Simulation summary

With GFN1-xTB (tight binding), we obtain for In2GaAl2P5 (R3m) (+2.4% strain applied along the [1-100] axis) a strain energy Es of 3.560 meV per atom and a uniaxial stress σ (positive in tension) of 2.069 GPa.
Calculations on buetschliite (K2CaC2O6) (+1.5% biaxial strain parallel to (0001)) with MACE-MPA-0 (machine-learned potential) yield a strain energy Es of 2.584 meV per atom and a half-trace of the in-plane stress tensor (compression negative) of 1.859 GPa.
With MACE-MPA-0 (machine-learned potential), we obtain for zinc-blende AlP (F-43m) (+1% biaxial strain in the (110) plane, other dimensions held) a strain energy Es of 2.900 meV per atom and a half-trace of the in-plane stress tensor (compression negative) of 2.206 GPa.
With GGA-PBE, we obtain for YSc3In3N7 (I4mm) (applied [110]–[001] shear of +1.8%) a strain energy Es of 1.625 meV per atom and a shear component of the stress tensor of 2.281 GPa.
With CHGNet 0.3.0 (machine-learned potential), we obtain for V4AlC3 MAX phase (P63/mmc) (+4.5% biaxial strain in the (0001) plane) a strain energy Es of 35.52 meV per atom and a half-trace of the in-plane stress tensor (compression negative) of 11.83 GPa.
With LDA, we obtain for cubic perovskite CsCdF3 (Pm-3m) (-0.8% biaxial strain parallel to (001)) a strain energy Es of 1.069 meV per atom and a half-trace of the in-plane stress tensor (compression negative) of -1.275 GPa.
Calculations on MgZnF4 (Cmmm) (-1.5% biaxial strain parallel to (001)) with PBE+D4 yield a strain energy Es of 2.544 meV per atom and a half-trace of the in-plane stress tensor (compression negative) of -2.357 GPa.
Calculations on MgZn3O4 (Pmm2) (-1.5% biaxial strain parallel to (001)) with GGA-PBE yield a strain energy Es of 1.923 meV per atom and a half-trace of the in-plane stress tensor (compression negative) of -1.607 GPa.
Calculations on an ultrathin sheet of GeSSe (biaxial in-plane strain ε = +1.5%) with PET-OMat-S (machine-learned potential) yield a strain energy Es of 4.468 meV per atom and an average in-plane stress (tensile positive) of 1.292 N/m.
With MACE-MPA-0 (machine-learned potential), we obtain for VNbO4 (I-4m2) (+1% biaxial strain parallel to (100), zero out-of-plane strain) a strain energy Es of 2.480 meV per atom and a half-trace of the in-plane stress tensor (compression negative) of 3.013 GPa.
Calculations on chalcopyrite CuGaTe2 (I-42d) (+1.5% uniaxial strain along [001]) with GGA-PBE yield a strain energy Es of 0.846 meV per atom and a uniaxial stress σ (positive in tension) of 0.668 GPa.
With SevenNet-0+D3(BJ) (machine-learned potential), we obtain for Sn2S3Se (Pmc21) (-1% strain applied along the [010] axis) a strain energy Es of 0.616 meV per atom and a uniaxial stress σ (positive in tension) of -0.846 GPa.
With GGA-PBEsol, we obtain for MgCd2ZnSe4 (Amm2) (-2.4% strain applied along the [100] axis) a strain energy Es of 2.543 meV per atom and a uniaxial stress σ (positive in tension) of -1.236 GPa.
With GGA-PBEsol, we obtain for RuNiGeSi (P21) (-0.5% strain applied along the [010] axis) a strain energy Es of 0.212 meV per atom and a uniaxial stress σ (positive in tension) of -1.046 GPa.
With GFN1-xTB (tight binding), we obtain for GaAlP2 (P3m1) (+1.5% uniaxial strain along [11-20]) a strain energy Es of 1.501 meV per atom and a uniaxial stress σ (positive in tension) of 1.467 GPa.
With PET-OMat-S (machine-learned potential), we obtain for HfGeO4 (I41/a) (-1.5% uniaxial strain along [100], other dimensions held) a strain energy Es of 3.150 meV per atom and a uniaxial stress σ (positive in tension) of -6.383 GPa.